HSE06 run on baddeleyite (ZrO2), (V_O–Mg_Zr) defect complex, charge -1, spin 1/2, on the O site with 3 Zr at a mean 2.09 Å, about C1 symmetry, nucleus: Zr with 6 O at 2.05 to 2.26 Å, 3.43 Å from the atom with the most spin (remark: hardly checked against measurements for such a metal; much of the isotropic part may be the PAW potential's error; the isotropic part is numerically unsure by about 3 MHz; the orbital term is left out, and may be large; the isotropic part lacks core polarization) finished: smallest-magnitude principal value of the ⁹¹Zr hyperfine tensor = -35.0 MHz, A(⁹¹Zr) principal value (middle in magnitude) = -44.6 MHz, largest-magnitude principal value of the ⁹¹Zr hyperfine tensor = -75.5 MHz
HSE06 run on HfZrO4 [Pc], F on O's site next to La on Hf's site, polar orthorhombic phase, Hf and Zr in alternate (001) planes, charge +1, spin 1/2, on the O site with 1 Hf and 2 Zr at a mean 2.11 Å, about C1 symmetry, nucleus: Zr with 7 O at 2.01 to 2.35 Å, 2.11 Å from the atom with the most spin (remark: a lower, rearranged state exists; the isotropic part is numerically unsure by about 3 MHz; the isotropic part lacks core polarization) finished: smallest-magnitude principal value of the ⁹¹Zr hyperfine tensor = 13.1 MHz, A(⁹¹Zr) principal value (middle in magnitude) = 14.5 MHz, largest-magnitude principal value of the ⁹¹Zr hyperfine tensor = 16.6 MHz